a-In-Ga-O (In:Ga = 1:5) containing an H_i defect, 180-atom sample no. 1, Fermi level at the conduction band minimum, against ½H2
functional: HISS
remark: a learned potential made the glass; not checked against measurements
formation energy of the most favorable site in the +1 charge state: -0.12 eV
energy of formation at the most favourable site (charge -1, only the hydride included at -1): 0.12 eV

Ge(110) surface with its remaining dangling bonds terminated by H, reaction SiH3CH3(g) → SiH3* + CH3* (dissociative adsorption) at two bonded surface atoms (bare Ge and bare Ge), 1.36 nm² cell
functional: RPBE//r2SCAN+rVV10
remark: not checked against measurements
reactant adsorption energy (negative if bound): 0.18 eV
energy of reaction, from isolated reactants to product: -0.47 eV

R-type 2L-MoSe2 in a sliding-induced stacking transition from AbA BcB to AbA CaC, sites lettered from the bottom, anions in capitals
functional: rev-vdW-DF2
remark: the same calculation in r2SCAN+rVV10 missed its lab check; sensitive to the choice of valence shells
shear soliton width (Frenkel-Kontorova model): 3.71 nm

amorphous InGaZnO4 with a low mass density of 4.75 g cm⁻³, O atom (bonded to 2 In and 1 Zn; to 2 In, 1 Ga and 1 Zn without the defect; 3.28 Å from the defect) at interstitial H (charge +1; as a hydroxyl; nearest metals In at 2.6 Å, In at 2.6 Å, Zn at 2.8 Å, In at 2.8 Å and Zn at 3.0 Å)
functional: r2SCAN
remark: such values missed their lab check; a learned potential made the glass
¹⁷O quadrupole coupling C_Q (eQV_zz/h): 4.42 MHz
quadrupole asymmetry parameter η: 0.28